Calculated properties

Within MS2, GaP is found to have a computed minimum direct energy gap of 2.538 eV. In the lab, it shows a smallest direct gap of 2.78 eV (zincblende, 300 K). The (11-20) surface of Li2NbBiO6 (R-3) (5.2 Å film) was studied in HSE06@PBE, where its computed minimum direct energy gap equals 2.684 eV.